First-principles data

Within PET-OMat-S (machine-learned potential), rhombohedral IrPt2NiSi2 [R-3m, no. 166] is found to have a formation energy of -0.2 eV/atom.
rhombohedral Sc6InN7 [R-3m, no. 166] was studied in PET-OMAD-S+D3(BJ) (machine-learned potential), where its formation energy equals -1.9 eV/atom.
monoclinic CSi3 [C2, no. 5] was studied in PBE, where its formation energy equals 0.4 eV/atom.
Within SevenNet-l3i5 (machine-learned potential), Pt4SiGe3 [Pm] is found to have a formation energy of -0.5 eV/atom.